PBEsol run on scandium nickel phosphide (ScNiP) (Pnma, no. 62), (100) face, 12.5 Å slab finished: electron work function = 4.67 eV
r2SCAN+rVV10 run on nickel silicide (Ni₅Si) (P6̄2m, no. 189), (101̄0) face, 11.0 Å slab finished: electron work function = 4.68 eV
rVV10 run on zirconium telluride (ZrTe₂) (R3̄m, no. 166), freestanding sheet, 1 layer thick (remark: doubtful) finished: electron work function = 4.96 eV
r²SCAN run on cobalt aluminum chloride (CoAlCl₆), Ge_Co in a sheet, 1 in every 4 substituted finished: electron work function = 7.12 eV
LDA run on CoZnSn, (100) film, about 10 Å thick (on the ordered crystal's own axes), with Fe for the outermost Co finished: electron work function = 4.43 eV
r2SCAN+rVV10 run on silver chromium bromide (Ag₂CrBr₆) (R3̄, no. 148), freestanding sheet, 1 layer thick finished: electron work function = 6.51 eV
r²SCAN run on barium palladium phosphide (BaPd₂P₄) (I4/mmm, no. 139), (100) face, 6.8 Å slab (remark: doubtful) finished: electron work function = 3.96 eV
mBEEF run on BiMnSe3 (P21/m), (100) surface, 12.0 Å film finished: electron work function = 5.09 eV